Simulation summary

| Compound | Space group | Case | Theory | Remark | Result |
|---|---|---|---|---|---|
| 4H-Ge | P63/mmc | +5.4% shear strain between [1-100] and [11-20] | PET-MAD-S 1.6 (machine-learned potential) | - | elastic strain energy 7.695 meV/atom; σ_shear 2.080 GPa |
| ZrSn3S8 | R-3m | +1.6% uniaxial strain along [0001] | PBE | - | elastic strain energy 1.333 meV/atom; longitudinal stress in uniaxial tension (+) or compression (−) 1.092 GPa; m_h* (harmonic average over directions) 0.995 m_0 |
| nitratine (nitrate of soda) | R-3c | +0.75% equibiaxial strain in (0001) | PBEsol | - | elastic strain energy 0.123 meV/atom; mean in-plane stress (negative in compression) 0.474 GPa |
| cubic strontium titanium trioxide | - | -3% equibiaxial strain in (001) | WC | - | elastic strain energy 29.30 meV/atom; mean in-plane stress (negative in compression) -13.91 GPa |
| Li2MnF4 | Cmmm | -1% biaxial strain in the (001) plane | MACE-MPA-0 (machine-learned potential) | - | elastic strain energy 0.754 meV/atom; mean in-plane stress (negative in compression) -0.998 GPa |
| AlInGa₄N₆ | Cm | under +0.75% shear between [100] and [010] | SevenNet-l3i5 (machine-learned potential) | - | elastic strain energy 0.179 meV/atom; σ_shear 0.630 GPa |
| BiSbSe₃ | Pnma | -3% [010] uniaxial strain | PBE+D3(BJ) | - | elastic strain energy 5.106 meV/atom; longitudinal stress in uniaxial tension (+) or compression (−) -2.049 GPa |
| Ag₃Cu₃Sn₂ | Amm2 | +0.8% equibiaxial strain in (001) | PET-OMat-S (machine-learned potential) | - | elastic strain energy 0.525 meV/atom; mean in-plane stress (negative in compression) 0.580 GPa |
| 2H-Si₀.₅Ge₀.₅ | - | -2.4% equibiaxial strain in (11-20) | PET-OMAD-S (machine-learned potential) | - | elastic strain energy 12.05 meV/atom; mean in-plane stress (negative in compression) -3.865 GPa |
| YbScSi₂ | Amm2 | -0.75% equibiaxial strain in (100) | MACE-MPA-0 (machine-learned potential) | - | elastic strain energy 1.076 meV/atom; mean in-plane stress (negative in compression) -1.151 GPa |
| Cd4Se3Te | P3m1 | -1.5% uniaxial strain along [0001] | PET-OMat-S+D3(BJ) (machine-learned potential) | - | elastic strain energy 1.069 meV/atom; longitudinal stress in uniaxial tension (+) or compression (−) -0.771 GPa |
| ordered Hf₀.₇₅Zr₀.₂₅O₂ | Pmm2 | +3% [010] uniaxial strain | SevenNet-l3i5 (machine-learned potential) | - | elastic strain energy 6.042 meV/atom; longitudinal stress in uniaxial tension (+) or compression (−) 5.646 GPa |
| NbW₃Se₅Te₃ | Cm | +3% equibiaxial strain in (100) | rev-vdW-DF2 | - | elastic strain energy 21.86 meV/atom; mean in-plane stress (negative in compression) 4.807 GPa |
| ordered Ge₁.₅Si₁.₅N₄ | C2 | under +4.5% shear between [010] and [001] | LDA | - | elastic strain energy 11.72 meV/atom; σ_shear 8.155 GPa |
| ordered Ba₀.₅Sr₀.₅HfO₃ | P4/mmm | -1% [110] uniaxial strain | PET-OMat-S (machine-learned potential) | doubtful: the cells may differ in a second way, such as a distortion that only some of them made, so their differences needn't come from the stated change | elastic strain energy -0.208 meV/atom; longitudinal stress in uniaxial tension (+) or compression (−) -1.381 GPa |
| cubic ceric oxide | - | +0.5% equibiaxial strain in (001) | PBEsol | - | elastic strain energy 0.631 meV/atom; mean in-plane stress (negative in compression) 1.968 GPa |
| PtSSe | C2/m | -0.8% biaxial strain in the (001) plane | LDA | - | elastic strain energy 1.563 meV/atom; mean in-plane stress (negative in compression) -1.756 GPa |
| CdHgSeTe | R3m | -1% uniaxial strain along [0001] | LDA | - | elastic strain energy 0.558 meV/atom; longitudinal stress in uniaxial tension (+) or compression (−) -0.577 GPa |
| W2Mo2S5Se3 | P3m1 | +3.6% biaxial strain in the (0001) plane, other dimensions held | GFN1-xTB (tight binding) | doubtful: it relaxed to a cell whose proportions differ from the given one's by over 8% | elastic strain energy 27.69 meV/atom; mean in-plane stress (negative in compression) 6.401 GPa |
| ordered CdS₀.₇₅Se₀.₂₅ | Amm2 | +1.5% [010] uniaxial strain | PET-OMat-S (machine-learned potential) | - | elastic strain energy 0.906 meV/atom; longitudinal stress in uniaxial tension (+) or compression (−) 0.707 GPa |
| 33R-SiC | R3m | -1.6% uniaxial strain along [0001] | PET-OMAD-S+D3(BJ) (machine-learned potential) | - | elastic strain energy 4.332 meV/atom; longitudinal stress in uniaxial tension (+) or compression (−) -8.626 GPa |
| monoclinic digallium trisulfide | - | under +6.75% shear between [100] and [010] | MACE-MPA-0 (machine-learned potential) | - | elastic strain energy 6.887 meV/atom; σ_shear 1.410 GPa |
| ordered WS₁.₇₅Te₀.₂₅ | P3m1 | -3% [11-20] uniaxial strain | PET-OMAD-S+D3(BJ) (machine-learned potential) | - | elastic strain energy 11.62 meV/atom; longitudinal stress in uniaxial tension (+) or compression (−) -7.217 GPa |
| ordered Al₁.₅Ga₀.₅NAs | Fmm2 | under +4.5% shear between [001] and [010] | PET-OMat-S (machine-learned potential) | - | elastic strain energy 6.688 meV/atom; σ_shear 2.918 GPa |
| SnGeTe2 | Pmn21 | -0.8% biaxial strain in the (010) plane | rVV10 | - | elastic strain energy 0.992 meV/atom; mean in-plane stress (negative in compression) -0.565 GPa |
| Ti₂HfMoC₄ | P2/m | +3.6% [001] uniaxial strain | PET-OMat-S (machine-learned potential) | - | elastic strain energy 18.20 meV/atom; longitudinal stress in uniaxial tension (+) or compression (−) 14.80 GPa |
| ordered AgAl₀.₅In₀.₅Te₂ | I-4 | -0.8% equibiaxial strain in (001) | PBE | - | elastic strain energy 0.644 meV/atom; mean in-plane stress (negative in compression) -0.352 GPa |
| ordered Ge₀.₈₇₅Sn₀.₁₂₅ | P3m1 | +3% equibiaxial strain in (0001) | PBEsol | - | elastic strain energy 17.91 meV/atom; mean in-plane stress (negative in compression) 3.894 GPa |
| ScGeSbTe₄ | R3m | +1% equibiaxial strain in (0001) | r2SCAN+rVV10 | - | elastic strain energy 1.414 meV/atom; mean in-plane stress (negative in compression) 0.752 GPa |
| CuAu-ordered GaP₀.₅As₀.₅ | P-4m2 | +1% equibiaxial strain in (001) | PBE | - | elastic strain energy 1.483 meV/atom; mean in-plane stress (negative in compression) 1.162 GPa |
| zinc-blende gallium mononitride | - | +1.5% [111] uniaxial strain | PBE | - | elastic strain energy 2.716 meV/atom; longitudinal stress in uniaxial tension (+) or compression (−) 5.028 GPa |
| ordered ScIn₀.₅Ga₀.₅O₃ | R3 | (0001) plane strained biaxially by +1.5%, remaining dimensions unchanged | PBEsol | - | elastic strain energy 6.789 meV/atom; mean in-plane stress (negative in compression) 6.600 GPa |